compound & space group & system & functional & remark & surface energy [J/m^2] \\
\hline
AgBSe2 & I-42d, #122 & (110) slab, 8.0 Å thin film & r²SCAN & - & 0.18 \\
YPo & Fm-3m, #225 & (001) slab, 6.2 Å thin film & HSE06 & doubtful: it includes the strain energy of another functional's geometry & 0.11 \\
Ni8InSn2 & Immm, #71 & (001) slab, 5.5 Å thin film & r²SCAN & - & 1.95 \\
Nb4CrN5 & I4/m, #87 & (100) slab, 10.3 Å thin film & GGA-PBEsol & - & 1.61 \\